DFT results

At the r2SCAN level, PdRuCo8 (space group P2/m) (-3% biaxial strain in the (010) plane) shows a calculated bandgap energy of 0.0 eV. At the HSE06@PBE level, hexagonal ZnS (-1.2% uniaxial strain along [11-20]) shows a calculated bandgap energy of 3.4 eV. In the lab, unstrained ZnS (2H, P63mc) shows a band gap of 3.91 eV (2 K, gap at Gamma). According to HSE06, KScTi<sub>2</sub>O<sub>6</sub> (space group I-42m, No. 121) has a calculated bandgap energy of 3.5 eV. At the PBE0 level, Te<sub>2</sub>Ta<sub>2</sub>Se<sub>9</sub> (space group Fdd2, No. 43) shows a calculated bandgap energy of 1.5 eV.